compound; space group; system; method; result
NV8; P4_2/mnm; (221) surface; r²SCAN; surface energy γ 2.84 J/m^2
Al2GaMn; I4/mmm; -; r²SCAN; bulk modulus 86 GPa